Bi2 Ru1 (Pnnm, No. 58) by hybrid DFT (HSE06) → average volume per atom 23.5 Å3/atom
Al1 C2 O6 Rb1 (R-3, No. 148), neutral V_Rb, 40-atom cell, from the pure elements by DFT (PBEsol) → E_form 5.10 eV
NaSr3RuO6 (R-3c), neutral Cu interstitial, 44-atom cell by DFT (PBEsol) (remark: not the ground state) → computed maximum gap around the Fermi energy 0.276 eV, computed HOMO-LUMO energy gap ΔEHL 0.000 eV
CdZn2Se3 (I-4m2) by hybrid DFT (HSE06) → length of lattice vector a 4.119 Å, c-axis length 17.68 Å
Pd5Sn (Cmmm), neutral Sn-on-Pd antisite (site 1 of 3), 36-atom cell by rev-vdW-DF2 → electronic density of states near the Fermi level (within about 0.4 eV) 0.634 states/eV per atom
AgCN4H4 (P-1, No. 2), neutral V_H (site 4 of 4), 40-atom cell by TASK (remark: doubtful: differences from other cells or methods may come from unequal k-meshes, smearings or other settings) → largest on-site spin moment 0.458 μ_B
double perovskite Ca2ScOsO6 by DFT (r2SCAN) (remark: not the ground state) → largest on-site spin moment 1.613 μ_B
Al6 As1 P4 Sb1 (Pm, No. 6) by DFT (r2SCAN) → length of lattice vector a 6.892 Å, length of lattice vector b 3.975 Å, c-axis length 9.740 Å
Ca3 Ge4 Zn2 (C2/m, No. 12) by HSEsol → electronic density of states near the Fermi level (within about 0.2 eV) 0.153 states/eV per atom
CaMnF6 (P312), neutral Mn interstitial, 24-atom cell by DFT (PBEsol) → net spin magnetization integrated over the cell 16 μ_B, largest on-site spin moment 3.974 μ_B
delafossite LaCuO2, Nb_La, 1 in 8 by HISS (remark: doubtful: the moment doesn't fit the electron count, so bands are partly filled on this k-mesh) → computed maximum gap around the Fermi energy 2.352 eV, computed HOMO-LUMO energy gap ΔEHL 0.000 eV, net spin magnetization integrated over the cell 1 μ_B, largest on-site spin moment 0.601 μ_B
IrPt2 (P-3m1) by DFT (r2SCAN) → length of lattice vector a 2.778 Å, c-axis length 6.698 Å
HfZr2SnS8 (P3m1), Br substituting for S (site 1 of 8), 1 in 24 by revTPSS (remark: doubtful: it includes the strain energy of another functional's geometry) → substitution energy 0.24 eV
Cl6 In2 Na1 Sc1 (R3, No. 146), neutral V_In (site 1 of 2), 30-atom cell, from the pure elements by DFT (PBEsol) → E_form 1.32 eV
Ca3CoIn3Sn2 (P-62m) by DFT (r2SCAN) → electronic density of states near the Fermi level (within about 0.4 eV) 0.452 states/eV per atom
MgHfBi (P4/nmm), (100) surface, 10.8 Å film by DFT (LDA) → work function φ 4.12 eV
Ge1 O5 Sn1 Sr1 (C2/c, No. 15), Sb_Sn, 1 in 4 by r2SCAN+rVV10+SOC → computed maximum gap around the Fermi energy 2.753 eV, computed HOMO-LUMO energy gap ΔEHL 0.000 eV
SnPtSSe3 (P3m1), neutral H interstitial, 24-atom cell, from the pure elements by rev-vdW-DF2 → E_form 0.44 eV
Mg1 O7 Si2 Zr1 (C2, No. 5), neutral V_Si, 33-atom cell by PBE0 → computed HOMO-LUMO energy gap ΔEHL 3.270 eV, net spin magnetization integrated over the cell 4 μ_B, largest on-site spin moment 0.749 μ_B
Y2MnAsO8 (I-4m2), (100) surface, 3.5 Å film by hybrid DFT (HSE06) → total magnetic moment per atom 0.17 μB per atom
Ga2 Rh1 Sc3 (P4/mmm, No. 123), neutral Sc_Rh, 24-atom cell by SOGGA → electronic density of states near the Fermi level (within about 0.4 eV) 0.694 states/eV per atom
Ca4CdAg3 (Im-3m) by hybrid DFT (HSE06) → computed band-gap energy 0.00 eV
Co1 Ge1 La1 N1 (P4/nmm, No. 129), (1 0 0) facet, 3.8 Å film by HISS (remark: doubtful: this k-mesh is coarse for a metal) → work function φ 2.99 eV
As4 Ca2 Nb1 Ni3 (P-4m2, No. 115), neutral V_As (site 3 of 3), 30-atom cell by HISS → electronic density of states near the Fermi level (within about 0.4 eV) 0.356 states/eV per atom